Within optB88-vdW, an Al dopant on a Pt site in LaPt2PdSi2 (C2/m) (1 in 8) (remark: doubtful: it includes the strain energy of another functional's geometry) is found to have a ΔE_sub of 1.33 eV.

The (11-20) surface of Na2Ta2SeS3 (P3m1) (8.5 Å film) was studied in PBEsol, where its surface energy per unit area equals 1.24 J m-2.

Within SevenNet-l3i5 (machine-learned potential), Sc3Hf2NbN6 (C2/m) is found to have a GH of 132.6 GPa, a VRH-averaged elastic modulus E of 336.1 GPa, a Poisson's ratio (Voigt–Reuss–Hill average) of 0.268, a polycrystalline longitudinal sound velocity of 7.178 km/s, a transverse elastic wave velocity in the polycrystal of 4.044 km/s and a θD from elastic constants of 594.9 K.

Within r2SCAN, a (11-20)-oriented IrCo surface (P-6m2) (4.0 Å film) is found to have a mean nearest-neighbour distance of 2.425 Å, a vertical distance between the film's topmost and bottommost nuclei of 2.501 Å and a min. internuclear distance of 2.334 Å.